Computed values

crystal & system & functional & remark & common logarithm of the reaction probability per surface collision from the gas phase at 300 °C, layer blocking not included \\
\hline
the reaction Ir(hfac)(CO)2* → Ir(CF3C(O)CC(CF3)O)(CO)2* + H* on Ir(111) precovered with 5.6 NH per nm² & 1.61 nm² cell, hfac: hexafluoroacetylacetonate & harmonic transition-state theory on r2SCAN+rVV10//rev-vdW-DF2 & the same calculation in rev-vdW-DF2 missed its lab check on clean surfaces' barriers; the layer has a lower arrangement that the search missed; the barrier may be too high, as the path starts above the reactants' lowest state; counts from the reactant's rearranged layer; the top may be too high, as its layer is in a higher form than the reactant's; the search may have missed a lower arrangement of the layer; may be too fast, as any rise to the separated fragments isn't counted & 0.0 \\
decomposition of surface-bound CH₃CH(CH₃)OH to surface-bound CH₃C(CH₃)OH and H on Rh(111) with 6.0 coadsorbed Cl atoms per nm² & 1.01 nm² cell & harmonic transition-state theory on optB88-vdW//rev-vdW-DF2 & the same calculation in rev-vdW-DF2 missed its lab check on clean surfaces' barriers; the barrier may be too high, as the path starts above the reactants' lowest state; the barrier may be too low, as DFT didn't follow the whole path; any barrier to entering the layer is left out; may be too fast, as any rise to the separated fragments isn't counted & -3.7 \\
reaction Ru(dmbd)(CO)3* → Ru(CH3C(CH2)C(CH2)CH2)(CO)3* + H* on Ru(10-15) precovered with 11.8 H per nm² & 1.69 nm² cell, dmbd: 2,3-dimethylbutadiene & harmonic transition-state theory on optB88-vdW//rev-vdW-DF2 & the same calculation in rev-vdW-DF2 missed its lab check on clean surfaces' barriers; may be too fast, as any rise to the separated fragments isn't counted & -0.6 \\
reaction Si2H6* → SiH3SiH2* + H* on Si-terminated C54-TiSi2(111) precovered with 3.9 (Cp) per nm² & 1.82 nm² cell & harmonic transition-state theory on RPBE//rev-vdW-DF2 & the layer has a lower arrangement that the search missed; the saddle has no imaginary mode on a rigid slab; getting through the layer probably has a higher barrier & -18.5 \\